DFT results

| Formula | Space group | Theory | Result |
|---|---|---|---|
| Fe₄O₂(O₃)(AsO₄)₃(O₂)₂ | Cmm2 | r2SCAN+U shifted to the HSE06 gap | index of refraction for a-polarized light (589 nm) 1.76; b-axis refractive index at 589 nm 1.62; real part of the refractive index for E ∥ c at 589 nm 1.60 |
| intermetallic La₅Ir₂In | I4/mcm | DFT-r2SCAN | V/N 29.6 Å3/atom |